DFT results

According to Eliashberg theory (on r²SCAN's linear response, with PBEsol's spin-orbit correction), VReB2 (space group Amm2) (spin-orbit: if heavy) has a ξ<sub>0</sub> (clean limit, r2SCAN + any SOC correction) of 108 nm, a r2SCAN Fermi-surface spread of the superconducting gap Δ<sub>k</sub>, including any spin-orbit correction of 68 % and a product λ⟨ω²⟩ of EPC constant and mean square phonon frequency in r2SCAN, with any SOC correction of 873 meV².
According to Eliashberg theory (on r²SCAN's linear response, with PBEsol's spin-orbit correction), Ge<sub>2</sub>Te<sub>3</sub> (space group P-31m, #162) (spin-orbit: if heavy) has a ξ<sub>0</sub> (clean limit, r2SCAN + any SOC correction) of 197 nm and a product λ⟨ω²⟩ of EPC constant and mean square phonon frequency in r2SCAN, with any SOC correction of 80 meV².
According to Eliashberg theory (on r²SCAN's linear response, with PBEsol's spin-orbit correction), In<sub>3</sub>Te<sub>4</sub> (space group R-3m, #166) (spin-orbit: if heavy) has a ξ<sub>0</sub> (clean limit, r2SCAN + any SOC correction) of 781 nm and a product λ⟨ω²⟩ of EPC constant and mean square phonon frequency in r2SCAN, with any SOC correction of 36 meV².
According to Eliashberg theory (on r²SCAN's linear response, with PBEsol's spin-orbit correction), HfTi<sub>4</sub>N<sub>5</sub> (space group I4/m, #87) (spin-orbit: if heavy) has a ξ<sub>0</sub> (clean limit, r2SCAN + any SOC correction) of 35 nm, a r2SCAN Fermi-surface spread of the superconducting gap Δ<sub>k</sub>, including any spin-orbit correction of 38 % and a product λ⟨ω²⟩ of EPC constant and mean square phonon frequency in r2SCAN, with any SOC correction of 1232 meV².